Compound, Space group, Case, Method, Remark, Result
amorphous Ga-Zn oxide (Ga:Zn = 1:1), -, "O atom (bonded to 1 Ga and 3 Zn; 2.87 Å from the defect) at an O vacancy holding one H (charge -1; as H on metal; the missing O was bonded to 2 Ga and 1 Zn; nearest metals Ga at 1.9 Å, Zn at 1.9 Å, Ga at 2.4 Å, Zn at 3.2 Å and Ga at 3.3 Å)", HSE06 on r²SCAN geometries, "such values missed their lab check; a learned potential made the glass; metals trap two of the electrons, and in HSE06 such forms are almost never as stable as charge +1", ¹⁷O QCC (C_Q) 3.33 MHz
amorphous Al2O3 surface with an OH density of 7.2 nm⁻², -, "reaction C6H13S* + H2 → HexSH + H* at a full inhibitor layer of hexanethiol (bound by HexSH + OH* → C6H13S* + H2O; 4.5 per nm²), 1.11 nm² cell, gas at 10 Pa", transition-state theory on rev-vdW-DF2//r²SCAN+rVV10, r2SCAN+rVV10 missed its lab check on layers' densities and losses; an upper limit; one patch of a glass that a learned potential made; the slab has a lower form, "common logarithm of the net per-site reaction rate in s⁻¹ at 150 °C, competition from other reactions ignored -17.7; common logarithm of the net per-site reaction rate in s⁻¹ at 250 °C, competition from other reactions ignored -13.8; common logarithm of the net per-site reaction rate in s⁻¹ at 350 °C, competition from other reactions ignored -11.1; common logarithm of the net per-site reaction rate in s⁻¹ at 450 °C, competition from other reactions ignored -9.2"
CoH(PF3)3(ads) → CoH(PF3)2(ads) + PF3(ads) on CoSi2(111) with Si termination, -, -, optB88-vdW//rev-vdW-DF2, the same calculation in rev-vdW-DF2 missed its lab check, activation barrier relative to the adsorbed reactant 0.78 eV
PH3 adsorbed on α-cristobalite SiO2(101) with 4.9 F per nm², -, "coverage 0.61 per nm², intact", r²SCAN+rVV10, -, "E_def,surf 0.01 eV; adsorbate contribution to the deformation energy 0.00 eV; interaction energy between the distorted adsorbate and distorted surface -0.26 eV; dispersion component of the adsorption energy from the nonlocal correlation functional -0.12 eV; adsorption-induced change in zero-point energy 0.03 eV; highest harmonic ν̃ of the adsorbate 2414 cm⁻¹"
amorphous InGaZnO4, -, "O atom (bonded to 1 In, 1 Ga and 2 Zn; 3.02 Å from the defect) at an O vacancy holding one H (charge +1; as H on metal; the missing O was bonded to 2 In and 1 Zn; nearest metals In at 2.1 Å, In at 2.1 Å, Zn at 2.3 Å, Ga at 2.9 Å and Zn at 3.1 Å)", HSE06 on r²SCAN geometries, such values missed their lab check; a learned potential made the glass; the structure isn't a minimum in HSE06, ¹⁷O QCC (C_Q) 3.18 MHz
C at the Σ5 (210)[001] symmetric tilt grain boundary in fcc Rh, -, "interstitial, 3.1 solute atoms per nm²", LAK + Landauer transport, the same calculation in r2SCAN missed its lab check on pure metals' clean boundaries, increase in resistance-area product over the clean boundary 0.066 fΩ m²; Sharvin-corrected specific resistance 0.368 fΩ m²; mean electron reflection probability 46.6 %; area-normalized Landauer conductance 1.266 ×10¹⁵ S/m²
"threefold-coordinated Si atom bonded to two Si and one O, close to the HfO2/Si(001) interface", -, "0.5 Å into the Si from interface 1, the upper (001) face of Si against HfO2", TASK, one site in one model; the same calculation in HSE06 failed its lab check, energy of the 0/-1 charge transition level above the valence-band maximum of silicon 0.91 eV
BCl3 adsorbed on β-Si3N4(0001) with 6.0 F and 6.0 NH per nm², -, "coverage 0.67 per nm², intact", rev-vdW-DF2//r²SCAN+rVV10, not checked against measurements, "E_slab+ads − E_slab − E_ads,free -0.32 eV"
SiI3OH adsorbed on tetragonal MoSi2(110) with mixed Mo/Si termination, -, -, rev-vdW-DF2, -, change in zero-point vibrational energy (ZPVE) upon adsorption 0 eV; Bader net charge Q_ads -0.60 e; Δφ on adsorption at 1.25 nm² per adsorbate 0.11 eV; highest unscaled harmonic adsorbate frequency ω_max 3689 cm⁻¹
"strained Si(001)-2x1:Cl (−3.0% in-plane, negative for compression)", -, "reaction SiH4(g) + Cl* → H* + SiH3Cl(g) (exchange with a surface group; the two bonds swap partners) at a surface Si atom, 2.22 nm² cell", RPBE//r²SCAN+rVV10, not checked against measurements, activation energy from the adsorbed state 2.14 eV; TS energy vs. separated reactants 2.25 eV; barrier for the back reaction of the adsorbed products 1.21 eV
gas-phase ligand exchange Rh(cod)Cp + Al(CH3)3 → Rh(CH3)(cod) + Al(CH3)2Cp, -, "cod: 1,5-cyclooctadiene", r²SCAN-D4//ωB97X-D3(BJ), not checked against measurements, singlet TS enthalpy at 298 K with respect to the isolated reactants (step 1 of 2) 52.6 kJ mol⁻¹
regular Si-O bond near the interface of SiO2 on the polar faces of 4H-SiC, -, "0.1 Å into the amorphous SiO2 from interface 1, the Si face, (0001), of 4H-SiC against SiO2, total charge 0, reaction: Si-O + H2 → Si-H + H-O", r²SCAN+rVV10, one path at one site in one model; the reactants have a lower arrangement; not checked against measurements, forward activation energy 1.25 eV; reaction energy 0.48 eV
dissociative ionization of gas-phase RuCl(CO)3 by electron impact to give Ru(CO)3⁺ + Cl + 2e⁻, -, -, r²SCAN-D4//ωB97X-D3(BJ), not checked against measurements, thermochemical onset at 0 K 11.18 eV
Si-doped (20-21)[1-210] symmetric tilt grain boundary in hcp Ru, -, 1.39 solute atoms per nm², RPBE, the same calculation in r2SCAN missed its lab check, "strongest-binding-site segregation energy, relative to the most stable site in bulk Ru (negative if bound) -0.64 eV"
uncovered (110) face of molybdenum, -, "Cl atom (bonded to 3 Mo of the surface) of the adsorbed product of the step MoOCl4 → MoOCl3* + Cl*, coverage 0.89 per nm²", PBEsol ΔSCF on r²SCAN+rVV10 geometries, "its lab check passed, but had no case like this; the product may have lower forms", "Cl 2p3/2 BE (vs. E_F, one-point calibration to experiment) 199.46 eV"
polar orthorhombic (Pca21) ZrO2 with Y on 6.25% of the cation sites and Ta on 6.25% of the cation sites, -, "clamped to the polar phase's (001) plane at +2% biaxial strain, in its own lowest orientation, one quasi-random Zr28Y2Ta2O64 cell", HSE06 on r²SCAN+rVV10 geometries, not checked against measurements, "HOMO offset relative to the polar Pca2_1 film, with levels aligned at the anions -0.02 eV; ΔE_CBM vs polar Pca21 film (anion alignment) -0.01 eV"
Ga2O3, C2/m, "β-gallia-type structure, axes b < c < a, β = 104°, in shear on (100) along [001], other stresses relaxed", RPBE, the same calculation in r2SCAN missed its lab check; the crystal gives way abruptly, "τ_ideal (true shear stress, first peak) 12.3 GPa"
SiClI3 adsorbed on NiSi(111) exposing both Ni and Si atoms, -, -, optB88-vdW//rev-vdW-DF2, the same calculation in rev-vdW-DF2 missed its lab check on binding energies, "harmonic ΔG_ads at 200 °C, 10 Pa 0.49 eV; harmonic ΔG_ads at 300 °C, 10 Pa 0.76 eV; harmonic ΔG_ads at 400 °C, 10 Pa 1.02 eV"
hydroxylated m-ZrO2(-111) with 4.5 bridging OH/nm², -, "reaction MoCl5 → MoCl4* + Cl* at a full inhibitor layer of acetylacetone (enol) (bound by Hacac + OH* → C5H7O2* + H2O; 3.0 per nm²), less one molecule per cell,, 1.33 nm² cell, gas at 10 Pa", transition-state theory on rev-vdW-DF2//r²SCAN+rVV10, not checked against measurements; an unconfirmed saddle; the reference layer relaxed to a lower form; with estimated vibrations, "log10 of the backward rate constant (s⁻¹) at 400 °C 10.2; base-10 logarithm of the per-site forward rate in s⁻¹ at 400 °C, assuming no reverse reaction 4.1"
"dangling bond on a Ga atom back-bonded to two Sb and one O, near the interface between Al2O3 and GaSb(001) terminated by Ga", -, "0.2 Å into the GaSb from interface 1, the upper cation-terminated (001) face of GaSb against Al2O3, total charge 0, reaction: Ga• + H2 → Ga-H + H", r²SCAN + transition-state theory with a kT/h prefactor, "one path at one site in one model; the released atom ends up bonded, not free; not checked against measurements", "log10 k_f (k_f in s⁻¹, ZPE-corrected) at 125 °C -1.7; log10 k_f (k_f in s⁻¹, ZPE-corrected) at 400 °C 4.5"
gaseous ZnCl2(C2H4), -, name: dichloro(ethylene)zinc, ωB97M-V without VV10//ωB97X-D3(BJ), -, μ 3.78 D
B-substituted wurtzite AlN (4.17% cation-site substitution), -, "(0001) film at +2% biaxial strain, one quasi-random Al46B2N48 cell", r2SCAN meta-GGA, not checked against measurements, √(C_33^D/ρ) 10.81 km/s
gas-phase fragmentation of precursor ion Mg(NCO)2⁺ to product ion Mg(NCO)⁺ and neutral NCO, -, -, ωB97M-V//ωB97X-D3(BJ), not checked against measurements, ΔE of dissociation at 0 K 1.89 eV
amorphous In-Ga-Zn-O (In:Ga:Zn = 5:1:6), -, "O atom (bonded to 1 In and 3 Zn; 3.92 Å from the defect) at interstitial H (charge -1; as a hydroxyl; nearest metals In at 2.2 Å, Zn at 2.4 Å, Zn at 2.5 Å, In at 2.5 Å and In at 2.9 Å)", LAK on r²SCAN geometries, "such values missed their lab check; a learned potential made the glass; metals trap two of the electrons, and in HSE06 such forms are almost never as stable as charge +1; includes a lasting rearrangement of the glass", ¹⁷O QCC (C_Q) 3.92 MHz
diffusion of the Cu vacancy along the coincidence interface of Al-terminated θ-CuAl2(001) with TiN(001), -, "matched at 1:4 surface cells, rotated by 0°, TiN strained by 0.3% and 0.3%", r2SCAN meta-GGA, this method missed its lab check; an idealized interface, "defect segregation energy, E_seg, from the CuAl2 bulk to the boundary (negative for attraction) 0.06 eV"
amorphous In-Ga oxide (In:Ga = 2:1), -, "O atom (bonded to 3 In and 1 Ga; 2.58 Å from the defect) at interstitial H (charge -1; as a hydroxyl; nearest metals In at 2.4 Å, In at 2.5 Å, In at 2.6 Å, Ga at 2.8 Å and In at 3.1 Å)", LAK on r²SCAN geometries, "such values missed their lab check; a learned potential made the glass; the structure isn't a minimum in HSE06; it may ionize in a larger cell; metals trap two of the electrons, and in HSE06 such forms are almost never as stable as charge +1", ¹⁷O QCC (C_Q) -2.21 MHz
SiHMe(OEt)2 adsorbed on bare Cu(111), -, "coverage 0.67 per nm², intact", rev-vdW-DF2, the same calculation in r2SCAN+rVV10 missed its lab check, "E_slab+ads − E_slab − E_ads,free -0.88 eV"
"hydroxylated anatase TiO2(001), with 4.7 terminal OH per nm²", -, "reaction O-H* + Hf(NMe2)4 → O-Hf(NMe2)3* + HNMe2 (first ligand exchange), 1.28 nm² cell", RPBE//r²SCAN+rVV10, r2SCAN+rVV10 missed its lab check on barriers; no saddle was found, overall energy barrier including desorption (largest rise from any state to a later one) 0.00 eV
aluminum nitride, -, "Li atom occupying an Al lattice site, charge -2, no free-carrier scattering, averaged over directions", PBEsol (partly with r²SCAN force constants) + T-matrix and Boltzmann transport, the same calculation in r2SCAN missed its lab check on dopants that give free carriers; the defect's scattering is probably a little low, critical defect density n_c for a 10% loss of lattice thermal conductivity (LTC) at 300 K 1.6e+19 per cm³; critical defect density n_c for a 50% loss of lattice thermal conductivity (LTC) at 300 K 2.1e+20 per cm³
the gas-phase reaction Ga(NEtMe)3 → GaH(NEtMe)2 + MeN=CHMe, -, -, transition-state theory on PBE0-D3(BJ), not checked against measurements, log10 k∞ (s⁻¹) at 200 °C -5.0; log10 k∞ (s⁻¹) at 300 °C -1.9; log10 k∞ (s⁻¹) at 400 °C 0.3
a-HfO2 with 6.7 F/nm², -, "top Hf atom (originally bonded to 5 F and 1 O) carrying 1 C2H5 (the surface has 1 F fewer), 1.19 nm² cell", r²SCAN+rVV10, "one patch of a glass that a learned potential made; the surface is metastable, as it has a lower form", "Bader net atomic charge (NAC) of Hf 2.63 e; summed ligand Bader charge -0.47 e; Δz of the Hf atom (positive outward) -0.03 Å; bond length from the Hf atom to its nearest bonded surface atom 1.97 Å; N_b(Hf–surface), remaining 5"
H-terminated Ge(100)-(2×1) (one H per dimer atom), -, "band of the skeletal bend at N bonded to two C and Hf (mixed with the skeletal bend at Hf bonded to Ge and three N; N-C stretch of CH3 bonded to N; the highest in wavenumber of 3 such; one mode per cell) at the reacting site after the step Ge-H* + Hf(NEtMe)4 → Ge-Hf(NEtMe)3* + HNEtMe, 1.3 nm² cell", GGA-PBEsol, "not checked against measurements; the product may have lower forms; rough, from few k-points", sum of the two in-plane components of the infrared intensity per cell 20 km/mol